Calculated properties

compound	system	method	remark	reactant adsorption energy (negative if bound) [eV]	ΔE<sub>rxn</sub> with reactants and products at infinite separation [eV]	ΔE<sub>rxn</sub> from isolated reactants to adsorbed products (before desorption) [eV]	energy required to desorb the volatile reaction product [eV]
non-crystalline SiO<sub>2</sub> with free OH at an areal density of 1.4 nm⁻²	etch step (*O)Si(OH)3 + H2O(g) → *OH + Si(OH)4(g) (H2O breaking the last Si-O back bond; once the site has reacted with 2 H2O), four-coordinate Si site, Si-O = 1.62/1.63/1.63/1.64 Å in the initial state, 1.64 Å bond dissociates, 1.45 nm² periodic cell	HSE06-D3(BJ)//r2SCAN+rVV10 with a ωB97M-V cluster correction	not checked against measurements; one patch of a glass that a learned potential made; one site of one small amorphous model; the surface is metastable, as it has a lower form	-1.29	0.85	-0.29	1.14